Al8P3As5 (No. 8), Cm order with 33% unlike pairs by GGA-PBE -> heat of formation -0.53 eV/atom
La2Si2O7 (No. 11), +0.5% biaxial strain in the (001) plane by r²SCAN -> softest optical mode frequency at q = 0 (negative if unstable) 56.97 cm-1, one-third of the trace of the high-frequency dielectric tensor 3.139, static refractive index n(0) averaged over directions 1.772; vs experiment: unstrained La2Si2O7 (phase not stated): refractive index = 1.752 (at 589 nm, least principal value)
Li2As3 (No. 12) by GGA-PBE -> theoretical E_gap 0.56 eV
Mo2HfN3 (No. 12), C2/m order with 50% unlike pairs by GGA-PBEsol -> crystal density 10.96 g/cm³, average nearest-neighbor distance 2.163 angstrom, unit cell dimension a 12.50 angstrom, b-axis lattice constant 2.932 angstrom, length of lattice vector c 7.558 angstrom, angle between the a and c axes of the conventional cell 115.5 °
ScLaSi2O7 (No. 5) by HSE -> theoretical E_gap 6.49 eV
MoNbS2Se2 (No. 156), -2.4% biaxial strain in the (0001) plane by PBE+D3(BJ) -> cell volume per atom 18.4 Å³/atom
Al3InB2N6 (No. 156) by PET-MAD-S 1.6 (machine-learned potential) -> bulk modulus 209 GPa
HgCTe2 (No. 160) by rev-vdW-DF2 -> unit cell dimension a 3.644 angstrom, length of lattice vector c 25.10 angstrom, crystal density 8.073 g/cm³, average nearest-neighbor distance 2.413 angstrom
MgZnSi2O6 (R3) by GGA-PBE -> mh* (harmonic average over directions) 2.233 m0
MnFeO3 (R3c) by SevenNet-0 (machine-learned potential) (remark: not the ground state) -> softest optical mode frequency at q = 0 (negative if unstable) -163.3 cm-1
AlIn2P2As (No. 44), on the lattice of In2GaP2As by GGA-PBE -> electron effective mass 0.07 m0
NbNaO3 (No. 160) by GGA-PBEsol -> theoretical E_gap 2.24 eV; vs experiment: NbNaO3 (Pbcm): band gap = 3.4 eV (approximate typical value)
MoW2Ta2 (No. 107), +3% biaxial strain in the (001) plane by GGA-PBE -> unit cell dimension a 3.319 angstrom, length of lattice vector c 15.81 angstrom, crystal density 15.73 g/cm³, average nearest-neighbor distance 2.808 angstrom, shortest Ta nearest-neighbour distance 2.824 angstrom, largest Ta–ligand distance in the first coordination shell 3.319 angstrom
La2MoSbSe2 (P-4m2) by MACE-MPA-0 (machine-learned potential) -> softest optical mode frequency at q = 0 (negative if unstable) 26.07 cm-1
GaN, -1.5% biaxial strain in the (0001) plane by GGA-PBE -> ΔE vs. the undeformed cell 6.735 meV/atom, mean biaxial stress (tension positive) -6.233 GPa
ZrMoS4 (P-6m2), -2.4% biaxial strain in the (0001) plane by r2SCAN+rVV10 (remark: without LO-TO splitting) -> highest optical phonon frequency at Γ 448 cm-1
CsCl-type AlCo, at 6 GPa by MS2 -> theoretical E_gap 0.00 eV; vs experiment: AlCo (Pm-3m) at ambient pressure: band gap = 0 eV (metallic, no gap)
Na2Pt (P63/mmc), +0.5% biaxial strain in the (10-10) plane by MACE-MPA-0 (machine-learned potential) (remark: without LO-TO splitting) -> highest optical phonon frequency at Γ 215 cm-1
BAlN2 (No. 115) by GGA-PBEsol -> cell volume per atom 8.1 Å³/atom
wurtzite AlAs (P63mc) by GW (G0W0 from PBE) -> theoretical smallest valence-to-conduction band gap at the same k-point 2.438 eV; vs experiment: AlAs (F-43m): smallest direct gap = 3.0 eV (298 K)
Sn8AuPd (No. 21), -0.75% biaxial strain in the (001) plane by rev-vdW-DF2 -> density of states N(E) averaged over approximately EF ± 0.2 eV 0.404 states/eV per atom
Al2Ga3As3Sb2 (No. 119), +1.5% uniaxial strain along [110] by BLYP (remark: doubtful: the gap is so narrow that the bands may be crossed or inverted) -> theoretical smallest valence-to-conduction band gap at the same k-point 0.050 eV
Li4ZrCO6 (C2), at 16 GPa by r²SCAN (remark: doubtful) -> unit cell dimension a 9.070 angstrom
Ta2ZrSi6 (No. 21) by GGA-PBE -> cell volume per atom 15.3 Å³/atom
TiN, +2% biaxial strain in the (110) plane by GGA-PBEsol -> crystal density 5.371 g/cm³, average nearest-neighbor distance 2.112 angstrom, shortest Ti nearest-neighbour distance 2.112 angstrom, largest Ti–ligand distance in the first coordination shell 2.145 angstrom, εzz (z normal to the (110) plane) -1.167 %; vs experiment: unstrained TiN (cubic, Fm-3m): density = 5.4 g/cm³ (293 K)
GeSi5C6 (No. 157), -0.5% biaxial strain in the (10-10) plane by HSE -> theoretical smallest valence-to-conduction band gap at the same k-point 3.251 eV
PbBr2 (No. 136), +1% biaxial strain in the (001) plane, other dimensions held by GGA-PBEsol -> mh* (harmonic average over directions) 0.970 m0, ΔE vs. the undeformed cell 1.291 meV/atom, mean biaxial stress (tension positive) 0.589 GPa
NbAgO2S (No. 46) by RPBE -> electron effective mass 1.70 m0
ZnSiN2 (No. 156), at 6 GPa by GLLB-SC -> theoretical smallest valence-to-conduction band gap at the same k-point 1.913 eV
MoSSe (P-3m1) by HSE06@PBE -> theoretical smallest valence-to-conduction band gap at the same k-point 2.109 eV
NbNiGe2Si2 (C2) by GGA-PBE -> cell volume per atom 15.3 Å³/atom
GaBAs2 (R3m) by GGA-PBE -> softest optical mode frequency at q = 0 (negative if unstable) 80.75 cm-1